According to r²SCAN+rVV10, Cu$_2$Tl$_2$SiS$_4$ in Ibam, No. 72 has a density of 6.18 g/cm³, an energy above competing phases of 1 meV/atom and a cohesive energy of 3.89 eV/atom.
At the DD-RSH-CAM, with the vacuum from r²SCAN level, the (100) face of zinc beryllium telluride (Zn$_2$BeTe$_3$) in Imm2, No. 44 shows an ionisation energy by DD-RSH-CAM of 5.77 eV and an electron affinity by DD-RSH-CAM of 2.75 eV.
According to HSE, thallium bismuth chloride (TlBiCl$_6$) in R3, No. 146 has a calculated band gap of 3.06 eV.
According to r²SCAN, CaMg2PdSi in I4/mmm has a density of 3.65 g/cm³, an energy above competing phases of 70 meV/atom, a cohesive energy of 3.38 eV/atom and a states at Fermi level of 0.35 per eV per atom.
According to our DFT code (r²SCAN), GaSe, doped with 10^16.6 cm⁻³ Cd and 10^16 cm⁻³ O, grown at 575 °C with anion share 1 (remark: an upper limit) has a log10 of the compensating charge per cm³ of 12.
At the derived from a search for surface states (r²SCAN) level, CaAl2Si2-type Mg$_2$BaAs$_2$ shows a share of the crystal's semilocal gap that the face keeps of 100 %.
According to r²SCAN, potassium copper sulfide (KCu$_5$S$_3$) in Aem2, No. 39 has a net magnetic moment of 0.00 μB per atom.
According to HSE (32% exact exchange) defect energies with charge neutrality, Si-doped AlGaN (79% Al, [Si] = 10^19 cm⁻³) grown at 810 °C with Δμ(N) = −1.1 eV (remark: the most electrons that any dose of the donor gives) has a log10 of the doping limit per cm³ of 15.75.
At the r²SCAN level, lanthanum palladium germanide (LaPdGe) in Imm2, No. 44 shows a density of 7.95 g/cm³, an energy above competing phases of 16 meV/atom, a cohesive energy of 4.97 eV/atom and a states at Fermi level of 0.35 per eV per atom.
According to VASP (PBEsol with hybrid band edges), zinc-doped GaSb with a dopant concentration of 10^19.95 cm⁻³, annealed at 500 °C after growth at 625 °C, an anion share of 1 and a hydrogen partial pressure of 10^−3 bar has a log10 of the holes per cm³ of 19.95, an acceptor level of 0.0107 eV, a log10 of the solubility per cm³ of 20.45 and a supersaturation of -0.282 eV.
According to r²SCAN+rVV10, the Pd-Au-Bi compound Pd$_5$Au$_2$Bi in I4/mmm, No. 139 has a volume of 16.5 Å³ per atom.
According to our DFT code (PBEsol), Si: silicon with 2 Cu and 1 H added, and 1 Si removed, in charge state +1, structure 7ef4f9 has an energy from the start of -0.71 eV.